TaRuFeAl (F-43m) by rMS-RPBEl (remark: doubtful: it includes the strain energy of another functional's geometry) -> formation energy -0.60 eV per atom
Pd2NiPt3Si4 (Amm2) by PET-OMat-S (machine-learned potential) -> shear modulus (Hill average) 35.47 GPa, Young's modulus (Hill average) 99.71 GPa, highest zone-centre vibration of the computed cell 410.8 cm⁻¹, energy of mixing from PdNi2Si2 and PdPt2Si2 in the P4/mbm structure 15.97 meV/atom, Poisson's ratio (Hill average) 0.406, longitudinal speed of sound in a polycrystal 4.436 km/s
LaYO3 (lanthanum yttrium oxide) (P-6m2), point defect N_O, 1 in 18 by r2SCAN -> net spin moment of the cell 1 μB, largest spin moment on one atom 0.757 μB
La6NbO12 (R-3), point defect Se_O (next to 4 La), 8.33% Se by PBEsol -> density of states within about 0.4 eV of the Fermi level 0.212 states/eV per atom